DFT results

- Ag$_{12}$CuAu (space group #65): r²SCAN maximum first-shell Au–neighbour separation r$_{max}$ 2.881 Å
- Au8In2Bi (space group P-1), -0.8% biaxial strain in the (100) plane: r²SCAN maximum first-shell Au–neighbour separation r$_{max}$ 3.267 Å
- Ir$_{5}$Au (space group #65), -1% isotropic strain within the (100) plane: r²SCAN maximum first-shell Au–neighbour separation r$_{max}$ 2.818 Å, strain perpendicular to the (100) plane 0.936 %
- FeCo3Au3 (space group Cm), -3% uniaxial strain along [100]: GGA-PBEsol maximum first-shell Au–neighbour separation r$_{max}$ 2.879 Å, avg. transverse strain ε$_{T}$ 1.329 %
- Au$_{2}$InBi$_{2}$ (space group #11), -1.6% isotropic strain within the (100) plane: GGA-PBEsol maximum first-shell Au–neighbour separation r$_{max}$ 3.416 Å, strain perpendicular to the (100) plane 2.240 %
- MnAu8Cu2 (space group C2/m), +1.5% biaxial strain in the (100) plane: GGA-PBEsol maximum first-shell Au–neighbour separation r$_{max}$ 3.039 Å, strain perpendicular to the (100) plane -2.356 %
- Ni$_{8}$PdAuSn$_{2}$ (space group #2): r²SCAN maximum first-shell Au–neighbour separation r$_{max}$ 2.747 Å